Task: estimate the r2SCAN result for SnMoTe4 (Pmmn).
Answer: average DOS within approximately ±0.4 eV of the Fermi level 0.544 states/eV per atom

Q: What does HSE06 give for Nd3SrN (Pm-3m) (remark: doubtful: the cells may be in different spin or electronic states, so their differences needn't come from the stated change)?
A: The average volume per atom is 29 Å³ per atom.